{"formula": "B3 magnesium monoxide", "xc": "SevenNet-l3i5 (machine-learned potential)", "energy relative to the rocksalt structure [meV/atom]": 105.8}